First-principles data

Q: What does DFT (PBEsol) give for Ta3Pd2 in I4/mmm (+1.5% biaxial strain in the (100) plane)?
A: The N(E) within ~0.2 eV of E_F is 0.685 states/eV per atom and the average in-plane normal stress (+ tensile, − compressive) is 2.223 GPa.

Q: What does DFT-LDA give for cubic WMnFeGa in No. 216?
A: The N(E) within ~0.2 eV of E_F is 0.168 states/eV per atom and the average v_F is 3.061 10⁵ m/s.